compound	symmetry	system	method	remark	formation energy [eV]
AlGa<sub>2</sub>InAs<sub>4</sub>	I-4	neutral interstitial In, 40-atom cell, from the pure elements	r2SCAN+D3(BJ)	-	4.26
Sr2Ir5Ge4	Fmmm	neutral Ir vacancy (site 2 of 3), 33-atom cell, from the pure elements	HSE06 hybrid DFT	doubtful: it includes the strain energy of another functional's geometry	1.42
TaNb3W3Mo	R3m	neutral Nb-on-W antisite (next to 1 Mo, 4 Nb, 3 Ta and 6 W), 32-atom cell, from the pure elements	r2SCAN+SOC	-	0.12
Zn<sub>2</sub>Cu<sub>7</sub>Y<sub>3</sub>	C2/m	neutral missing Cu atom (6-fold site), 36-atom cell, from the pure elements	DFT (PBEsol)	-	1.66